[ωB97M-V without VV10//ωB97X-D3(BJ)] gaseous CH3CF2CH3, name: 2,2-difluoropropane: μ = 2.42 D, isotropic static electronic polarizability = 6.15 Å^3
[PBE0-D3(BJ)] gaseous SnMe3(NHtBu): electric dipole moment = 0.72 D, highest occupied molecular orbital (HOMO) energy = -6.07 eV, theoretical H-L gap = 5.68 eV, ZPE = 644.8 kJ mol⁻¹, standard entropy S° at 298 K = 518 J/(mol K), wavenumber of the strongest IR-active mode in the harmonic approximation = 777 cm^-1
[ωB97X-D3(BJ)] gaseous MoH2(CH2CHCH2)Cp(CO): dipole moment μ = 3.31 D
[ωB97X-D3(BJ)] gaseous MoO2(OSi(OSiH3)3)Br: dipole moment μ = 2.37 D
[PBE0-D3(BJ)] gaseous [GaH2Me]2: electric dipole moment = 0.01 D, highest occupied molecular orbital (HOMO) energy = -8.06 eV, theoretical H-L gap = 7.45 eV, ZPE = 267.0 kJ mol⁻¹, standard entropy S° at 298 K = 384 J/(mol K), wavenumber of the strongest IR-active mode in the harmonic approximation = 1318 cm^-1
[ωB97M-V without VV10//ωB97X-D3(BJ)] gaseous Re(OMe), name: methoxorhenium: μ = 1.09 D
[scalar-relativistic r2SCAN] single gas-phase pair of neutral F and Cd atoms, sign convention: + for a positive Cd end, state: lowest found: dipole moment at a separation of 0.5 Å = -0.81 D, dipole moment at a separation of 0.6 Å = -1.16 D, dipole moment at a separation of 0.7 Å = -1.66 D, dipole moment at a separation of 0.8 Å = -1.89 D, dipole moment at a separation of 0.9 Å = -1.81 D, dipole moment at a separation of 1 Å = -1.48 D
[scalar-relativistic r2SCAN] an isolated pair of neutral Ga and Pb atoms, lowest electronic state found, positive if the Pb end is positive: dipole moment at a separation of 1.4 Å = 0.26 D, dipole moment at a separation of 1.5 Å = 0.20 D, dipole moment at a separation of 1.6 Å = 0.12 D, dipole moment at a separation of 1.8 Å = -0.04 D, dipole moment at a separation of 2 Å = -0.17 D, dipole moment at a separation of 2.2 Å = 0.28 D
[ωB97X-D3(BJ)] gaseous RuHCp: dipole moment μ = 2.26 D
[PBE0-D3(BJ)] gaseous SnMe3(nBu): electric dipole moment = 0.23 D, highest occupied molecular orbital (HOMO) energy = -7.17 eV, theoretical H-L gap = 6.85 eV, ZPE = 602.8 kJ mol⁻¹, standard entropy S° at 298 K = 504 J/(mol K), wavenumber of the strongest IR-active mode in the harmonic approximation = 776 cm^-1
[ωB97X-D3(BJ)] gaseous Cu(P(CH3)3)(SiH3): dipole moment μ = 9.17 D
[ωB97M-V without VV10//ωB97X-D3(BJ)] gaseous SeS, name: selenium monosulfide: μ = 0.71 D
[ωB97X-D3(BJ)] gaseous Mo(N(SiH3)2)(N(CH3)2)3: dipole moment μ = 2.63 D
[ωB97M-V without VV10//ωB97X-D3(BJ)] gaseous Ir(Me-amd)(CO)2, name: dicarbonyl(N,N'-dimethylacetamidinato)iridium: μ = 4.81 D
[ωB97M-V without VV10//ωB97X-D3(BJ)] gaseous SiMe2Cl, name: chlorodimethylsilicon: μ = 2.08 D
[ωB97M-V without VV10//ωB97X-D3(BJ)] gaseous Si(OMe), name: methoxosilicon: μ = 1.53 D